Q: What does GGA-PBEsol give for W2MoC2Si (Amm2)?
A: The polycrystalline P-wave velocity is 6.202 km s⁻¹, the polycrystalline shear wave velocity is 3.219 km s⁻¹ and the θD from the mean sound velocity is 468.6 K.

Q: What does MS2 give for half-Heusler AlLiSn (F-43m, #216) (remark: doubtful: the gap is so narrow that the bands may be inverted)?
A: The average electron effective mass is 0.28 m₀.